compound & symmetry & method & N(E) within ~0.4 eV of E$_{F}$ [states/eV per atom] \\
\hline
Sc$_{4}$Ag$_{4}$AlGa$_{3}$ & Imm2, #44 & HSE06 hybrid DFT & 0.493 \\